Computed values

| compound | case | theory | remark | result |
|---|---|---|---|---|
| otherwise H-covered 4H-SiC(0001) with bilayer steps | reaction Cl* + H* → HCl(g) (recombinative desorption) at two neighbouring atoms of a step's edge (C-Cl and C-H), 2.62 nm² cell | r2SCAN+rVV10 | - | ZPE contribution to the reaction energy, taken to the separated products -0.18 eV |
| otherwise clean 2×1-reconstructed Si(001) under an in-plane strain of −1.5% | reaction SiH2* → SiH* + H* (decomposition of an adsorbed fragment; the group's H moves to a surface Si atom that is two bonds from its site) bridging the two atoms of one dimer (Si and Si), 2.29 nm² cell | r2SCAN+rVV10 | the path was followed in a higher electronic state | ZPE(final state) − ZPE(initial state) -0.02 eV |
| otherwise H-terminated Si(001)-(2×1) | reaction Br* + H* → HBr(g) (recombinative desorption) at the two atoms of one dimer (Ge-Br and Ge-H), 2.36 nm² cell | r2SCAN+rVV10 | - | ZPE contribution to the reaction energy, taken to the separated products -0.07 eV |